Computed values

With rev-vdW-DF2, we obtain for an ultrathin sheet of WMoS4 (Pmma, orthorhombic) (number of layers: 1) a cleavage energy E_cl of 0.48 J m⁻². With DFT (r2SCAN), we obtain for In5Ga2Sb7 (R3m, rhombohedral) (remark: doubtful) an average DOS within approximately ±0.4 eV of the Fermi level of 0.032 states/eV per atom. With hybrid DFT (HSE06), we obtain for the (110) anatase TiO2 surface (I41/amd, tetragonal) (t_film = 5.3 Å) a computed bandgap energy of 4.46 eV. In the lab, bulk TiO2 (anatase, I41/amd) shows a band gap of 3.26 eV. With DFT (PBEsol), we obtain for the (100) FeCo4 surface (C2/m, monoclinic) (t_film = 10.7 Å) an E_vac − E_F of 4.75 eV. With MACE-MPA-0+D3(BJ) (machine-learned potential), we obtain for Al2InGa9Se3S9 (P31m, trigonal) a Hill shear modulus of 22.58 GPa, a modulus of elasticity (Hill average) of 56.27 GPa, a highest Gamma-point phonon wavenumber of the calculated cell of 416.9 cm^-1, an enthalpy of mixing ΔH_mix from the P3m1 end members InGa3SeS3 and AlGa3SeS3 of -4.071 meV atom⁻¹ and a ν_VRH of 0.246. With rev-vdW-DF2, we obtain for HfZr3Se8 (P-3m1, trigonal) (remark: doubtful: the gap is so narrow that the bands may be crossed or inverted) a computed direct band gap of 0.257 eV. Calculations on the (010) surface of TiSi (Cmmm) (6.2 Å film) with revPBE yield a computed bandgap energy of 0.00 eV. When bulk TiSi (Pnma) is measured, the band gap is 0 eV (metallic, no gap). Calculations on tellurium on the arsenic site (TeAs) (next to 6 Na and 3 Sr) in NaSrAs (P-62m, hexagonal) (substituted fraction x = 1/9) with DFT (PBEsol) yield a substitution energy of 0.25 eV.